[r2SCAN meta-GGA] ZrO2 (P42/nmc), Hf on Zr's site: Bader charge of the Hf atom (defect charge +2) = 2.74 e, Bader charge of the Hf atom (defect charge 0) = 2.74 e
[r2SCAN+rVV10] HfF4(100) with one added HfF4 unit, added Hf atom (originally bonded to 6 F) carrying 2 Cl (the surface has 2 F fewer), 1.52 nm² cell: Bader charge of the Hf atom = 2.76 e, total Bader charge of the ligands = -1.23 e, outward displacement of the Hf atom = -0.21 Å, length of the Hf atom's shortest bond to the surface = 1.96 Å, number of the Hf atom's remaining bonds to the surface = 4
[r2SCAN+rVV10] clean (-111)-oriented slab of monoclinic HfO2, top Hf atom (originally bonded to 6 O) carrying 3 SCH3 (the surface has 3 H on its O atoms), 1.31 nm² surface cell (remark: a state may be metastable): Bader charge of the Hf atom = 2.56 e, total Bader charge of the ligands = -1.77 e, outward displacement of the Hf atom = 0.14 Å, length of the Hf atom's shortest bond to the surface = 2.03 Å, number of the Hf atom's remaining bonds to the surface = 4
[r2SCAN+rVV10] rhombohedral GeTe, Hf replacing Ge: Bader charge of the Hf atom (defect charge +2) = 1.81 e